r2SCAN gives Y6Ag16Al7 (Fm-3m, cubic) a colour CIELAB (L*) of 80, a colour CIELAB (a*) of 3, a colour CIELAB (b*) of 6 and a colour CIELAB (C*) of 7.
r2SCAN gives Y3RuGa (Fmmm, orthorhombic) a colour CIELAB (L*) of 77, a colour CIELAB (a*) of 0.00, a colour CIELAB (b*) of 2 and a colour CIELAB (C*) of 2.
r2SCAN predicts that Zr4InGaN2 (P-6m2) has a colour CIELAB (L*) of 79, a colour CIELAB (a*) of -1, a colour CIELAB (b*) of -1 and a colour CIELAB (C*) of 2.
r2SCAN predicts that Ti2Rh2Cu2InAl (P-4m2, tetragonal) has a colour CIELAB (L*) of 75, a colour CIELAB (a*) of 3, a colour CIELAB (b*) of 3 and a colour CIELAB (C*) of 5.